DFT results

We ran r2SCAN meta-GGA on D024 TiNi3 and found that its formation energy from the elements is -0.47 eV per atom. Measurements on TiNi3 (P63/mmc) find a formation enthalpy of -140.3 kJ/mol, or -0.3635 eV/atom.
We ran r2SCAN+U on Cu2Fe2Ge4O13 (space group P21/m) and found that its formation energy from the elements is -1.63 eV per atom.
We ran r2SCAN meta-GGA on Y3BiO7 (space group P-1) and found that its formation energy from the elements is -3.00 eV per atom.
When a statistically disordered mixed crystal of ZrxTa1−xC (x = 0.733) (space group Fm-3m) is calculated with r2SCAN meta-GGA, the formation energy from the elements is -0.95 eV per atom.
When Ta2MoS6 (space group Cm) is calculated with r2SCAN+rVV10, the formation energy from the elements is -1.12 eV per atom.
When Cd4SiS6 (space group Cc) is calculated with r2SCAN meta-GGA, the formation energy from the elements is -0.81 eV per atom.
When a statistically disordered mixed crystal of CuInxGa1−xSe2 (x = 0.375) (space group I-42d) is calculated with r2SCAN meta-GGA, the formation energy from the elements is -0.56 eV per atom.
We ran r2SCAN+rVV10 on GeNbTe (space group P4/nmm) and found that its formation energy from the elements is -0.44 eV per atom.
We ran r2SCAN meta-GGA on a statistically disordered mixed crystal of Co2Mn0.75Zr0.25Sn (space group Fm-3m) and found that its formation energy from the elements is -0.17 eV per atom.
When ZrTeSeS (space group P21/m) is calculated with r2SCAN+rVV10, the formation energy from the elements is -1.21 eV per atom.
When a statistically disordered mixed crystal of GexCd1−xTe (x = 0.867) (space group R3m) is calculated with r2SCAN+rVV10 (remark: The semilocal gap was 0.05 eV narrower at other k-points than at the end members' valleys, so the gap is too wide by about that), the formation energy from the elements is -0.09 eV per atom.
We ran r2SCAN+rVV10 on YPSe2S2 (space group P-1) and found that its formation energy from the elements is -1.11 eV per atom.